First-principles data

Crystal  Space group  Case  Theory  Remark  Result  lab value
SiGe  R3m  +1.6% equibiaxial strain in (0001)  GGA-PBEsol  -  minimum optical phonon frequency ω_min at the Γ point (imaginary modes negative) 86.43 cm-1  -
ZrSiN2  Pmmn  -  PET-OMat-S (machine-learned potential)  -  minimum optical phonon frequency ω_min at the Γ point (imaginary modes negative) -447.2 cm-1  -
InAgNa4H8  Cmmm  -  PET-OMAD-S (machine-learned potential)  -  minimum optical phonon frequency ω_min at the Γ point (imaginary modes negative) -455.9 cm-1  -
V2HfO6  C2  -  PET-OMat-S (machine-learned potential)  -  minimum optical phonon frequency ω_min at the Γ point (imaginary modes negative) 54.37 cm-1  -
Sn8AuPd  C222  -  MACE-MPA-0 (machine-learned potential)  -  minimum optical phonon frequency ω_min at the Γ point (imaginary modes negative) 27.55 cm-1  -
Mg6SnP  Amm2  -  PET-OMat-S (machine-learned potential)  -  minimum optical phonon frequency ω_min at the Γ point (imaginary modes negative) -71.67 cm-1  -
ZrHfSi2O8  I-4m2  under biaxial strain of +3% in the (001) plane, other dimensions fixed  MACE-MPA-0 (machine-learned potential)  -  minimum optical phonon frequency ω_min at the Γ point (imaginary modes negative) 149.6 cm-1  -
Ag5NiSn2  Pmm2  -  PET-OMat-S (machine-learned potential)  -  minimum optical phonon frequency ω_min at the Γ point (imaginary modes negative) 12.50 cm-1  -
rutile MgF2  -  -  GGA-PBE  -  minimum optical phonon frequency ω_min at the Γ point (imaginary modes negative) 92.47 cm-1; one-third of the trace of the high-frequency dielectric tensor 2.010; n_avg (long-wavelength limit, mean over directions) 1.418; birefringence (n_e − n_o) 0.013  electronic permittivity = 1.9 (rutile), refractive index = 1.378 (at 1000 nm, Kodak Irtran 1), size of the birefringence = 0.012 (single crystal, green light, optically positive)
Heusler ZrCu2Al  Fm-3m  -  GGA-PBEsol  -  minimum optical phonon frequency ω_min at the Γ point (imaginary modes negative) 134.7 cm-1  -
GaPtLi2  F-43m  -  GGA-PBEsol  -  minimum optical phonon frequency ω_min at the Γ point (imaginary modes negative) 153.2 cm-1  -
AgO4I  I-42m  +2% equibiaxial strain in (001)  PBE+D3(BJ)  -  minimum optical phonon frequency ω_min at the Γ point (imaginary modes negative) 78.11 cm-1  -
rock-salt LaAs  -  +1% strain applied along the [110] axis  MACE-MPA-0 (machine-learned potential)  -  minimum optical phonon frequency ω_min at the Γ point (imaginary modes negative) 115.7 cm-1  -
AlInO3  R-3c  -  MACE-MPA-0+D3(BJ) (machine-learned potential)  -  minimum optical phonon frequency ω_min at the Γ point (imaginary modes negative) -142.8 cm-1  -
ZnCaNI  R3m  -  PET-OMat-S (machine-learned potential)  -  minimum optical phonon frequency ω_min at the Γ point (imaginary modes negative) 51.94 cm-1  -
BiSbSe2Te  -  2D sheet, strained +3% along both in-plane axes  GGA-PBEsol  -  minimum optical phonon frequency ω_min at the Γ point (imaginary modes negative) 45.84 cm-1  -
PtRuO4  Cmmm  -  GGA-PBEsol  -  minimum optical phonon frequency ω_min at the Γ point (imaginary modes negative) 65.53 cm-1  -
WHfO5  Pmn21  -  PET-OMat-S (machine-learned potential)  -  minimum optical phonon frequency ω_min at the Γ point (imaginary modes negative) -58.84 cm-1  -
HgCdTe2  P3m1  +0.5% equibiaxial strain in (0001)  Stillinger-Weber (force field)  -  minimum optical phonon frequency ω_min at the Γ point (imaginary modes negative) 45.28 cm-1  -
AlGa2P3  I-4m2  +1.5% equibiaxial strain in (001)  GFN1-xTB (tight binding)  -  minimum optical phonon frequency ω_min at the Γ point (imaginary modes negative) 88.11 cm-1  -
B6P  R-3m  at 3 GPa  r²SCAN  -  minimum optical phonon frequency ω_min at the Γ point (imaginary modes negative) 344.1 cm-1  -
SiGe3  P-6m2  +1% strain applied along the [1-100] axis  GFN1-xTB (tight binding)  -  minimum optical phonon frequency ω_min at the Γ point (imaginary modes negative) 44.12 cm-1  -
InV3N4  Pm-3m  -  GGA-PBE  not the ground state  minimum optical phonon frequency ω_min at the Γ point (imaginary modes negative) -142.7 cm-1  -
VZnLa2O6  P4/mmm  -  PET-OMat-S (machine-learned potential)  -  minimum optical phonon frequency ω_min at the Γ point (imaginary modes negative) -97.10 cm-1  -